Simulation summary

Formula, Space group, System, Theory, Result
SnHg2STe2, P3m1, -, rVV10, density of states within about 0.2 eV of the Fermi level 0.070 states/eV per atom
Zn2SSe, Cm, "Cm ordering, 44% unlike pairs", PET-OMat-S (machine-learned potential), volume 21.9 Å³ per atom
LuGeSi, Cmcm, -, HSE06 hybrid DFT, elastic Debye temperature 335.0 K
MnIr2Ga, Fm-3m, -, MACE-MPA-0 (machine-learned potential), shear modulus (Hill average) 67.41 GPa; Young's modulus (Hill average) 184.7 GPa; elastic constant C11 268.4 GPa; elastic constant C12 221.0 GPa; elastic constant C44 131.3 GPa; Poisson's ratio (Hill average) 0.370